DFT results

triclinic Ta3NbSn2O12 [P1, no. 1] by AM05 (remark: doubtful: it includes the strain energy of another functional's geometry) -> formation energy referenced to the C2/c phases of Ta2SnO6 and Nb2SnO6 0.063 meV/atom